Simulation summary

bare monoclinic ZrO2(001), surface Zr atom (bonded to 6 O; 0.9 Å below the adsorbate-free surface's top heavy atom) beside reacted EtOH (split into C2H5O (on Zr) and H (on O)), coverage 0.93 per nm²; r2SCAN on r2SCAN+rVV10 geometries (remark: the surface is metastable, as it has a lower form; other products may be lower); Bader charge on Zr in the ground state: 2.66 e; Bader charge on Zr in the core-hole state, including the charge of the hole: 2.70 e